Computed values

Q: What does LAK on r2SCAN geometries give for a Zn atom (bonded to 4 O; 3.54 Å from the defect) at an O vacancy (charge 0; the missing O was bonded to 2 In and 1 Zn; nearest metals In at 1.7 Å, Zn at 1.7 Å, In at 1.8 Å, Zn at 3.4 Å and Zn at 3.5 Å) in amorphous In-Zn oxide (In:Zn = 1:1) (remark: such values missed their lab check; a learned potential made the glass)?
A: The quadrupole coupling C_Q of ⁶⁷Zn is 22.9 MHz.

Q: What does transition-state theory on rev-vdW-DF2//r2SCAN+rVV10 give for the reaction Ru(C6H6)(chd) → C12H13Ru* + H* (by C-H scission; Ru(C6H6)(chd) = (benzene)(1,3-cyclohexadiene)ruthenium) on bare Co(0001) slab (in-plane cell area 0.84 nm², pressure of the gas 10 Pa) (remark: this method missed its lab check on sticking probabilities; a higher saddle may lie on the way; crowded by its periodic images)?
A: The log10 of the reverse rate constant in s⁻¹ (250 °C) is 10.1 and the log10 of the reaction probability per collision (250 °C) is 0.0.

Q: What does r2SCAN+SOC + Boltzmann transport with a constant relaxation time give for Ag2O7Te2 (Imma, orthorhombic) (after r2SCAN structural relaxation, unit cell with a < c < b) (remark: the same calculation in r2SCAN missed its lab check on Hall coefficients for a constant mean free path; its Fermi surface is small, so slight doping could change this greatly; it has a gap, or nearly one, in some functional, so may be no metal; so anisotropic that a polycrystal's value can lie far from the mean)?
A: The ordinary weak-field Hall coefficient at 295 K (negative if electron-like) (field along a) is -475 ×10⁻¹⁰ m³/C, the ordinary weak-field Hall coefficient at 295 K (negative if electron-like) (field along b) is -446 ×10⁻¹⁰ m³/C, the ordinary weak-field Hall coefficient at 295 K (negative if electron-like) (field along c) is -390 ×10⁻¹⁰ m³/C and the ordinary weak-field Hall coefficient at 295 K (negative if electron-like) (averaged over directions) is -437 ×10⁻¹⁰ m³/C.

Q: What does harmonic transition-state theory on RPBE//rev-vdW-DF2 give for the reaction AlH2(CH2CHCH2)* → AlH(CH2CHCH2)* + H* on Al/Co-terminated CoAl(110)?
A: The log10 of the forward rate constant in s⁻¹ (200 °C) is 9.1, the log10 of the forward rate constant in s⁻¹ (300 °C) is 9.5, the log10 of the forward rate constant in s⁻¹ (400 °C) is 9.7, the log10 of the backward rate constant in s⁻¹ (300 °C, per site at unit coverages) is 13.1 and the log10 of the reaction probability per collision from the gas (300 °C) is 0.0.

Q: What does PBEsol ΔSCF on HSE06 geometries give for an O atom (bonded to 2 Al at 1.69 to 1.74 Å with an angle of 130°; 3.0 Å from the defect's centre; 1.2 Å into the amorphous Al2O3 from the interface at the N face (000-1) of Al0.25Ga0.75N) at an O vacancy (charge +2; 3.9 Å into the amorphous Al2O3 from the interface at the N face (000-1) of Al0.25Ga0.75N) in a stack of Al2O3 on (0001)-oriented Al0.25Ga0.75N (remark: atoms' shifts narrowly missed their lab check; one small model of the interface; the glass has partly ordered; includes a wider rearrangement of the stack; atoms move off their sites)?
A: The core-level O 1s binding-energy shift (relative to the same atom without the defect) is -1.24 eV, the initial-state part of the O 1s shift (relative to the same atom without the defect) is -1.05 eV and the final-state (screening) part of the O 1s shift (relative to the same atom without the defect) is -0.19 eV.

Q: What does rev-vdW-DF2 give for SiMe3(NMe2) adsorbed on bare Ta(110) (coverage 0.81 per nm², intact)?
A: The shortest bond from adsorbate N to surface Ta is 2.44 Å.

Task: estimate the optB88-vdW//rev-vdW-DF2 result for dissociation of adsorbed SiClI into SiI* and Cl* on Si-terminated C54 TiSi2(111) (remark: the same calculation in rev-vdW-DF2 missed its lab check; no saddle was found on the path).
Answer: energy of the proposed path's top above the adsorbed reactant 0.53 eV

Task: estimate the CCSD(T)//ωB97X-D3(BJ) result for the gas-phase dissociative electron attachment e⁻ + GaCl(NH2)2 → GaCl(NH2) + NH2⁻ (remark: not checked against measurements).
Answer: thermochemical threshold energy at 0 K 3.12 eV

Task: estimate the transition-state theory on r2SCAN+rVV10 result for tetrakis(dimethylamido)hafnium adsorbed on a full inhibitor layer of hexanethiol (bound by HexSH + OH* → C6H13S* + H2O; 4.2 per nm²) on a-HfO2 with an OH site density of 6.7 sites/nm² (in-plane cell area 1.19 nm²) (remark: not checked against measurements; one patch of a glass that a learned potential made; with estimated vibrations).
Answer: Arrhenius activation energy of molecular desorption (250 °C) 0.63 eV, log10 of the prefactor of molecular desorption in s⁻¹ (250 °C) 19.1, log10 of the rate constant of molecular desorption in s⁻¹ (150 °C) 11.6 and log10 of the rate constant of molecular desorption in s⁻¹ (250 °C) 13.0

Task: estimate the LDA result for perovskite BaTiO3 ((001) film at +3% biaxial strain, space group Amm2, pseudocubic axes a ≤ b) (remark: not checked against measurements).
Answer: mean polar displacement of Ti along a 0.161 Å, mean polar displacement of Ti along b 0.161 Å and mean polar displacement of Ti along c 0.000 Å

Q: What does transition-state theory on r2SCAN+rVV10 give for trichloro(cyclopentadienyl)hafnium adsorbed on a full inhibitor layer of aniline (bound by aniline → C6H6N* + ½ H2; 5.4 per nm²) on bare Cu(111) (1.48 nm² cell, gas at 10 Pa) (remark: not checked against measurements; with estimated vibrations)?
A: The log10 of the equilibrium fractional coverage by the intact molecule, ignoring reactions (250 °C) is -10.3.

Q: What does HSE06 (relaxed in HSE06) give for nitrogen incorporated in place of oxygen in the amorphous Ga2O3 network (EF = CBM, chemical-potential references ½N2, ½O2) (remark: a learned potential made the glass; not checked against measurements, and a related check on crystals missed)?
A: The standard deviation over sites of the formation energy (charge +1) is 0.41 eV, the standard deviation over sites of the formation energy (charge 0) is 0.20 eV and the standard deviation over sites of the formation energy (charge -1) is 0.30 eV.

Q: What does r2SCAN give for a carbon–potassium defect pair (C_Si–K_i) in α-quartz O2Si (P3221, trigonal) (charge +1, C1 symmetry, local vibrational mode: the 3rd highest of 4, in a phonon gap) (remark: its lab check passed, but had no case like this; may depend on the cell's size and k-points)?
A: The harmonic wavenumber is 926 cm-1 and the harmonic wavenumber (¹³C in place of ¹²C at the defect's C) is 921 cm-1.

Q: What does PBE0-D3(BJ)//ωB97X-D3(BJ) give for gaseous MoO2(OMe)⁻ (singlet, anion of: methoxodioxomolybdenum)?
A: The electronic energy of the triplet relative to the singlet is 0.11 eV.

Q: What does optB88-vdW//rev-vdW-DF2 give for CH3C overlayer on W(110) (slab cell with a surface area of 1.14 nm²)?
A: The mean formation energy per adsorbate (10.5 per nm², against CH4(g) and H2(g)) is 1.23 eV.

Q: What does LC-ωPBE-D3(BJ)/SMD//B3LYP-D4 give for the aqueous cleavage of the Ga-O bond of Ga(OH)2(H2O)-OSi(OH)3 (a cluster model of a silicate of Ga) by water (3 further explicit waters, in pure water, hydrolysis) (remark: this method missed its lab check; no saddle was found, so a constrained structure stands in for it; includes the metal's uptake of water; the metal may hold too few waters; forms with a further bridge, which can be much lower, were left out)?
A: The Gibbs energy of the transition state relative to the separated reactants (Ga-O breaks, 25 °C) is 16.8 kJ/mol.